Simulation summary

With PBEsol, we obtain for the (100) surface of TiWSi4 in C2/m (13.6 Å film) a surface energy of 1.4 J/m².